Calculated properties

formula, symmetry, system, functional, result
Ga2Ni3Mn3, P-6m2, -, r2SCAN meta-GGA, magnetic moment 0.00 μB per atom
Ni2BaGe2O8, P-1, "double counting: following, kelvin: 600", "PBEsol+DMFT at 600 K, paramagnetic", paramagnet's gap by DMFT 0.3 eV; paramagnet's largest lasting local moment along one axis by DMFT 1.0 μB; largest instantaneous local moment along one axis by DMFT 1.33 μB
Ni10Mn5Y3, P6mm, -, r2SCAN+rVV10, volume 14.3 Å³ per atom
tetragonal dimanganese boride, I4/mcm, -, r2SCAN meta-GGA, largest atomic moment 2.13 μB; size of the spin polarisation at Fermi level 0.0 %